We ran LDA on kagome LuMn6Sn6 in P6/mmm and found that its volume is 16.3 Å^3/atom.